Computed values

| Compound | Space group | Case | Functional | Remark | Result |
|---|---|---|---|---|---|
| Hf$_4$S$_2$Se$_3$Te$_3$ | #156 | Nb$_\text{Hf}$ (site 3 of 4), 1 in 12 | MACE-MPA-0 (machine-learned potential) | doubtful: it includes the strain energy of another functional's geometry | substitution energy 1.52 eV |
| W$_3$Ge$_2$Si$_4$ | #12 | - | PBE | doubtful: it includes the strain energy of another functional's geometry | formation energy -0.17 eV per atom |
| GaAl$_2$Sb$_3$(100) | #44 | 8.7 Å film | HSE06@PBE | - | computed smallest direct gap 1.353 eV |
| Ga$_3$Al$_2$P$_3$As$_2$(100) | #44 | 3.9 Å film | PBEsol | - | electron affinity 3.77 eV |
| orthorhombic TiNiSi | - | Ga$_\text{Si}$, 25% Ga | PBEsol | - | lattice constant a 6.121 Å; lattice constant b 3.639 Å; lattice constant c 7.016 Å; mean distance from the doped site to its 9 nearest neighbours 2.508 Å; change in volume per atom 1.718 % |
| YMnAs$_2$(100) | #129 | 5.8 Å film | r2SCAN | doubtful: it includes the strain energy of another functional's geometry | surface energy 1.28 J/m² |
| ScCdInO$_4$ | #160 | - | LDA | - | bulk modulus 160 GPa |
| WNb₄CN₄ | P3m1, trigonal | P dopant on a N site (PN) (site 2 of 4), 1 of 16 replaced | PBEsol | - | density of states within about 0.4 eV of the Fermi level 0.235 states/eV per atom |